Pm-3m ZrRh3(110) on I4mm Pb2ZrTiO6(110) [perovskite (100)] by r2SCAN+rVV10 → shortest distance across 2.08 Å, interface dipole 0.71 eV
Co2AlSi2(01-11)/Si3Ge(112) [diamond structure (110)] stack by r2SCAN+rVV10 → shortest distance across 2.35 Å, interface dipole -0.38 eV
titanium carbide (100)/silver indium sulfide (101) stack by r2SCAN+rVV10 → shortest distance across 2.18 Å, interface dipole -0.78 eV
Fd-3m LaNi2(100) on C2/c SrSiO3(11-1) by r2SCAN+rVV10 → shortest distance across 2.30 Å, interface dipole -0.02 eV
Pm-3m LaMg(100) on I41/amd TiO2(112) by r2SCAN+rVV10 → shortest distance across 2.06 Å, interface dipole -1.85 eV
technetium(0001)/tantalum pentoxide (100) stack by r2SCAN+rVV10 → shortest distance across 2.11 Å, interface dipole -0.04 eV
zirconium nitride (100)/tin disulfide (0001) stack by r2SCAN+rVV10 → shortest distance across 2.59 Å, interface dipole -3.14 eV
I4/mcm CuAl2(101) on Fd-3m Si(100) by r2SCAN+rVV10 → shortest distance across 2.27 Å, interface dipole -0.09 eV